First-principles data

| Crystal | Functional | Shortest distance to an Cu atom at the most stable adsorption site [angstrom] | z$_{ad}$ − z$_{top}$(clean) at the lowest-energy site [angstrom] | Bader partial charge at the energetically preferred site [e] | Adatom spin moment magnitude (Hirshfeld) at the preferred adsorption site [μB] |
|---|---|---|---|---|---|
| single Cu adatom on Cu(110) under 3% biaxial tensile strain | r2SCAN+rVV10 | 2.30 | 1.08 | -0.03 | 0.00 |